First-principles data

r2SCAN+rVV10 predicts that the band of the Si-H stretch of SiH2 bonded to Cl and Ge (2 modes per cell) at the reacting site after the step SiH3Cl(g) → SiH2Cl* + H* (at the two atoms of one dimer (bare Si and bare Ge)) on clean Si(001)-2×1 (2.4 nm² cell) (remark: not checked against measurements; the product may have lower forms) has an IR band intensity per simulation cell (electric field along the surface normal) of 27 km/mol. r2SCAN+rVV10 predicts that Pca2₁ HfO2 with 6.25% Y on cation sites, compensated by vacancies on 1.56% of O sites ((001)-oriented film at -1% epitaxial strain, biaxial, one Hf30Y2O63 special quasirandom structure, uniform switching in which polar layers become spacers and vice versa) (remark: this method missed its lab check; real films switch at far lower fields) has an ideal coercive field from the steepest point of the switching energy profile, forward of 14.8 MV/cm and an E_c,int from the path's maximum slope, backward direction of 11.3 MV/cm. r2SCAN gives an In atom (bonded to 5 O and 1 H; to 6 O without the defect; 2.08 Å from the defect) at an O vacancy with one H 2.5 Å away (charge -1; as H on metal; the missing O was bonded to 3 In; the metals nearest to the vacant site are In at 1.9 Å, In at 2.2 Å, In at 2.4 Å, In at 2.5 Å and Ga at 3.6 Å) in amorphous multicomponent oxide with In, Ga and Zn cations in a mole ratio of 5:1:6 (remark: not checked against measurements; a learned potential made the glass; it may ionize in a larger cell; metals trap two of the electrons, and in HSE06 such forms are almost never as stable as charge +1; includes a lasting rearrangement of the glass; without the cell's charged background, about 0.2 eV higher per unit of positive charge; with the core hole its sign may differ) an initial-state In 1s binding energy relative to the average for indium in the defect-free film of 0.07 eV and an initial-state chemical shift of the In 1s XPS binding energy from the same atom's defect-free value of 0.36 eV. PBEsol gives the band of the Si-O stretch of O bonded to two Hf and Si (one mode per cell) at the reacting site after the step SiCl4 → SiCl3* + Cl* on m-HfO2(-111) surface without adsorbates (1.3 nm² per periodic cell) (remark: the product may have lower forms) an average length of the stretching bonds of 1.615 Å. HISS gives H interstitial close to the Si(001)/HfO2 interface (amorphous HfO2 against the lower Si(001) face, interface 2, 0.6 Å into the HfO2, with 1 O bond(s) at charge +1 and 1 Si bond(s) at charge -1) (remark: one site in one model; the same calculation in HSE06 missed its lab check) an effective electron correlation energy, U_eff, of the defect in charge state 0 of -1.89 eV. HSE06 predicts that a pair made of calcium incorporated on the gallium sublattice and an oxygen vacancy in beta-gallia (Ga site with 4 O neighbours at a mean 1.84 Å and O site with 3 Ga neighbours at a mean 1.91 Å, magnetic moment 1 μ_B at q = +2 and 0 μ_B at q = +1, metastable configuration at q = +1) (remark: from an extrapolated curve; such values missed their lab check) has an E(q = +2, R_eq of q = +1) − E(q = +2, R_eq of q = +2) of 1.14 eV and a Huang-Rhys parameter for charge state +2, from the relaxed geometry of charge state +1 of 31. r2SCAN-D4/SMD//B3LYP-D4 gives Ge–O bond breaking by HCl(aq) in the oxide of SiGe modeled as a Ge(OH)F2-OSiH3 cluster (3 additional explicit water molecules, 1 M preassociated etchant, associative pathway) (remark: this method missed its lab check) a free energy of the pre-reaction complex with respect to the isolated reactants at 25 °C of 18.4 kJ mol⁻¹, a Gibbs free energy change at 25 °C from the separated reactants to transition state 1 (Ge-Cl bond-forming step) of 21.9 kJ mol⁻¹, a free energy of intermediate 1 (adduct) at 25 °C with respect to the separated reactants of -13.9 kJ mol⁻¹, a free energy of the Ge–O bond-forming/H-transfer transition state TS2 at 25 °C relative to the reactants at infinite separation of 5.4 kJ mol⁻¹, a G_rel of intermediate 2 (adduct, 25 °C, reference: reactants at infinite separation) of -20.9 kJ mol⁻¹ and a ΔG‡ of TS3 (step with 2 H transfers) with respect to the separated reactants at 25 °C of -1.9 kJ mol⁻¹. RPBE//rev-vdW-DF2 predicts that the reaction Cu(hfac)(vtms)* → Cu(vtms)* + hfac* on Al/Cu-terminated η2-CuAl(001) (axes b < c < a) (hfac: hexafluoroacetylacetonate, vtms: vinyltrimethylsilane, SiC5H12) (remark: it probably has a faster way to split) has a transition-state energy relative to the adsorbed reactant of 0.04 eV and an E_TS − E(gas-phase reactant) of -1.22 eV. transition-state theory with Eckart tunneling on CCSD(T)//ωB97X-D3(BJ) predicts that the gas-phase addition WO2Cl2 + SiH3N(CH3)2 → WO(N(CH3)2)(SiH3O)Cl2 (remark: not checked against measurements; overstated, as the saddle lies below the reactants; may be far slower at low pressure; its basis overbinds saddles with such heavy atoms, so the barrier is probably too low) has a log10 of the high-pressure-limit rate constant (cm³ molecule⁻¹ s⁻¹) at 100 °C of -14.9, a log10 of the high-pressure-limit rate constant (cm³ molecule⁻¹ s⁻¹) at 200 °C of -15.2, a log10 of the high-pressure-limit rate constant (cm³ molecule⁻¹ s⁻¹) at 300 °C of -15.4 and a log10 of the high-pressure-limit rate constant (cm³ molecule⁻¹ s⁻¹) at 400 °C of -15.5. PBEsol on HSE06 geometries gives a pair made of magnesium incorporated on the gallium sublattice and a hydrogen interstitial in zinc-blende gallium(III) phosphide (charge -1, spin 1/2, about Cs symmetry, nucleus: Ga with 4 P at 2.32 to 2.37 Å, 7.76 Å from the atom with the most spin) (remark: this charge is never the stable one; the isotropic part lacks core polarization) an A_iso(⁶⁹Ga) of 147 MHz and a ⁶⁹Ga anisotropic hyperfine parameter b (A∥ = a + 2b) of 3.55 MHz. PBEsol gives the band of the symmetric C-H stretch of CH3 bonded to Si (3 modes per cell) at the reacting site before the step O-SiMe3* + Al2Me6 → O-Al2Me5* + SiMe4 (earlier: SiMe3(NMe2) binds at O-H and loses NMe2 as HNMe2) on α-cristobalite SiO2(101) slab bearing 4.9 single silanols (≡Si-OH) per square nanometer of surface (1.6 nm² per periodic cell) (remark: such values missed their lab check in r2SCAN+rVV10) an intensity-weighted mean harmonic frequency of 2945 cm⁻¹. HSE06 gives platinum incorporated on the tin sublattice in tetragonal rutile stannic oxide (charge +1, spin 1/2, about D2h symmetry, nucleus: O with 1 Pt at 1.94 Å and 2 Sn at 2.16 Å, 1.94 Å from the atom with the most spin, mean of 2 alike) a principal component of A(¹⁷O) with the smallest absolute value of 13.4 MHz, a principal component of A(¹⁷O) with the second-largest magnitude of 15.0 MHz, a largest-magnitude principal value of the ¹⁷O hyperfine tensor of -88.5 MHz and a core-polarization contribution to the ¹⁷O isotropic hyperfine coupling constant of 29.0 MHz. a collision-limit estimate on CCSD(T)//PBE0-D3(BJ) predicts that the gas-phase reaction YCl3(NCMe) → YCl3 + MeCN (NCMe: acetonitrile) (remark: not checked against measurements) has an upper limit of log10 k∞ (k∞ in s⁻¹) at 200 °C of 2.5. rev-vdW-DF2 predicts that the dissociation of Ni(cyclo[CCHCHCHCH])(NO)* into Ni(NO)* and cyclo[CCHCHCHCH]* on the Al-terminated Ni2Al3(10-11) surface (remark: this method missed its lab check; the surface itself rearranges; a lower path, on which other bonds change too, may exist; DFT didn't follow the whole path) has a transition-state energy relative to the adsorbed reactant of 1.47 eV. r2SCAN+rVV10 predicts that the reaction Ge-Ge + H2S → Ge-SH + H-Ge of one molecule with one Ge-Ge bond in amorphous GeSe (at one 2.6 Å bond picked as typical, with the attacked Ge bonded to 3 Se and 1 Ge, and the leaving Ge to 2 Se and 1 Ge at angles of 94° and 103° to the bond, in the product) (remark: a learned potential made the glass; the attacked bond doesn't fully break) has a Bader effective charge of the Ge being attacked of 0.89 e, a Bader effective charge of the departing Ge atom of 0.75 e, a net Bader charge on the reacting molecule's S of -0.37 e and a net Bader charge on the transferring H of -0.31 e. r2SCAN gives an O atom (bonded to 1 In and 3 Zn; 3.63 Å from the defect) at an O vacancy with one H 2.7 Å away (charge -1; as H on metal; the missing O was bonded to 3 In and 1 Zn; the metals nearest to the vacant site are In at 1.5 Å, In at 2.1 Å, Zn at 2.2 Å, In at 2.4 Å and In at 3.7 Å) in indium zinc oxide (amorphous, 2 In per 1 Zn) (remark: not checked against measurements; a learned potential made the glass; it may ionize in a larger cell; metals trap two of the electrons, and in HSE06 such forms are almost never as stable as charge +1; without the cell's charged background, about 0.2 eV higher per unit of positive charge; with the core hole its sign may differ) an initial-state O 1s binding energy relative to the average for oxygen in the defect-free film of 0.04 eV and an initial-state chemical shift of the O 1s XPS binding energy from the same atom's defect-free value of -0.02 eV.